Crystal; Space group; System; Functional; Result
Sr4GeN4; P-1, no. 2; spin polarization neglected; r2SCAN+rVV10; computed lowest direct bandgap 1.50 eV
Sr3CaGe8; R32; (0001) surface; DFT (r2SCAN); surface energy 0.64 J/m²
Ta2Se3; P2_1/m, no. 11; -; r2SCAN+rVV10; "current spin polarization P (majority minus minority) 0.00 %; root-mean-square Fermi speed ⟨v_F²⟩^(1/2) 3.01 10⁵ m/s; lowest Drude plasma frequency in any crystal direction 1.44 eV; resistivity scaling figure of merit ρ_0 × λ 36.0 10⁻¹⁶ Ω m²; ρ_0λ along the optimal transport axis 20.1 10⁻¹⁶ Ω m²; resistivity scaling figure of merit ρ_0 × λ (worst axis) 76.4 10⁻¹⁶ Ω m²"
Ca3(BO3)P; P6_3/mmc, no. 194; -; r2SCAN+rVV10; atomic volume 16.2 Å³/atom